DFT results

Calculations on IrF on the Si-terminated IrSi(011) surface (axes b < a < c) with a precoverage of 5.1 F per nm² (supercell area of 1.57 nm²) with RPBE//rev-vdW-DF2 (remark: the same calculation in rev-vdW-DF2 missed its lab check on clean surfaces; the surface itself rearranges) yield an E_form (ref. Ir(s), HF(g), H₂(g)) of 1.06 eV and an adsorption energy difference from the bare surface (positive if weaker) of 0.41 eV.
With rev-vdW-DF2//r²SCAN+rVV10, we obtain for N₂H₄ adsorbate on a clean bixbyite In₂O₃(111) slab (undissociated, 0.56 molecules/nm²) an energy of adsorption, negative when adsorption is favorable of -1.36 eV.
With r²SCAN+rVV10 on rev-vdW-DF2 geometries, we obtain for an ordered monolayer of the thiol C6H5F9S (R-SH → RS* + ½ H2, R = 1H,1H,2H,2H-perfluorohexyl) on adsorbate-free Rh(111) surface (remark: this kind of calculation missed its lab check) a surface coverage that minimizes the energy per molecule (out of 2.3, 2.68 and 3.22) of 3.22 molecules/nm².
Calculations on SiH₂SiH₂* → 2 SiH₂* on Cl-precovered, Si-terminated Mo₃Si(110) (4.4 Cl nm⁻²) (supercell area of 1.35 nm²) with r²SCAN+rVV10//rev-vdW-DF2 (remark: the same calculation in rev-vdW-DF2 missed its lab check on clean surfaces' barriers; the barrier may be too high, as the path starts above the reactants' lowest state; no saddle was found on the path) yield a barrier along the proposed path, relative to the adsorbed reactant of 0.69 eV, a maximum energy along the proposed path relative to the separately adsorbed products of 1.06 eV and a change in energy of the proposed path's highest point on going from the clean to the covered surface, both measured from the gas of -0.39 eV.
Calculations on an O atom (bonded to 1 In and 2 Ga; 3.45 Å from the defect) at an O vacancy (charge +2; the missing O was bonded to 2 In, 1 Ga and 1 Zn; nearest metals Zn at 2.3 Å, In at 2.5 Å, In at 2.7 Å, Ga at 2.9 Å and In at 3.1 Å) in a-In–Ga–Zn–O with cation ratio In:Ga:Zn = 3:1:1 with r2SCAN meta-GGA (remark: such values missed their lab check; a learned potential made the glass) yield a nuclear quadrupole coupling constant C_Q of ¹⁷O of 5.54 MHz and a η (EFG) of 0.78.
Calculations on B on Si's site next to C on Si's site in 3C-SiC (space group F-43m) (3C polytype, charge 0, Cs symmetry, local vibrational mode: the 6th highest of 6, mostly of atoms other than the defect's C and B, in a phonon gap) with r2SCAN meta-GGA yield a fractional contribution to the mode kinetic energy from one C neighbor 1.69 Å from the defect's C of 0.56, a kinetic energy distribution (KED) fraction for the C atom in the defect of 0.07, a fractional contribution to the mode's kinetic energy from one C neighbor 1.68 Å from the defect C (top contributor of 2 such neighbors) of 0.06 and an E_kin(atom)/E_kin(mode) for C at 1.68 Å from the defect C (smaller ratio of 2 such atoms) of 0.03.
With HSE06 hybrid DFT, we obtain for the (Hf_Si–Ge_Si) defect complex in beta-silicon nitride (charge -1, spin 1/2, about C1 symmetry, nucleus: N with 3 Si at 1.72 to 1.76 Å, 3.18 Å from the atom with the most spin) (remark: this charge is never the stable one) a l = 1 component of the spin population in the atom's PAW sphere of 0.020 electrons.
Calculations on Cr migration by the vacancy mechanism in W2C (space group P-31m) (on W's site, paired with a vacancy of W) with r2SCAN meta-GGA yield a net atomic charge of Cr from Bader analysis, lowest-energy state of 0.94 e, a magnetic moment of Cr in the lowest-energy state of 2.22 μB, a defect-induced volume change upon relaxation, lowest-energy state of -6.3 Å3 and a nearest chromium-carbon separation in the lowest-energy state of 2.02 angstrom.
Calculations on one H2 molecule in amorphous LaAlO3 (at one cell's bottleneck, in a ring of 1 Al, 3 La and 4 O atoms, centred 1.83 Å from the nearest atom of the undisturbed glass, closest contact H to O 1.89 Å, at the transition state) with r²SCAN+rVV10 (remark: a learned potential made the glass; for the intact gas, which may also react with the glass; a lower path may be missing) yield a harmonic vibrational frequency of the guest's highest mode with the glass atoms frozen of 4090 1/cm, a guest harm. vib. freq. (2nd highest, glass fixed) of 1180 1/cm, a 3rd highest harmonic frequency of the guest (host atoms fixed) of 1050 1/cm, a 4th largest harmonic wavenumber of the guest species with the host immobilized of 610 1/cm and a 5th largest harmonic wavenumber of the guest species with the host immobilized of 550 1/cm.
Calculations on Y on Zr's site next to interstitial H in HfZrO4 (space group Pc) (net spin 1 μB at charge -1 and 0 μB at charge -2, in a metastable form at charge -1) with HSE06 hybrid DFT (remark: one charge is never the lowest (negative U)) yield a mass-weighted displacement ΔQ between charge states -1 and -2 of 5.10 amu^½ Å and a largest atomic displacement between the -1 and -2 charge states of 0.57 angstrom.
With r²SCAN+rVV10, we obtain for the band of the bend of OH bonded to B and Hf (mixed with the bend of OH bonded to Hf and Si; the lower in wavenumber of 2 such; one mode per cell) at the reacting site after the step B-O-H* + HfCl4 → B-O-HfCl3* + HCl (earlier: BCl3 binds at O-H and loses Cl as HCl, then H2O replaces the grafted group's Cl with OH, releasing HCl (twice)) on Q³ α-cristobalite SiO₂(101) surface (4.9 SiOH nm⁻²) (1.6 nm² surface cell) (remark: the product may have lower forms) a relative contribution of the named vibration to the band of 63 %.
With HSE06 hybrid DFT, we obtain for missing O atom with H added, near the boundary of amorphous SiO₂ on amorphous InGaZnO₄ (in the amorphous SiO₂, 5.6 Å away from interface 2) (remark: one site in one model; one charge is only metastable; this method missed its lab check) a thermodynamic transition level ε(+1/0) relative to the valence band maximum of amorphous InGaZnO₄ of 3.76 eV.